Simulation summary

| Formula | Symmetry | Theory | Magnetization M [μ_B/atom] |
|---|---|---|---|
| SrCuGaTeO6 | P-1 | r2SCAN+U | 0.00 |
| LiCaAs | P63/mmc | r2SCAN+rVV10 | 0.00 |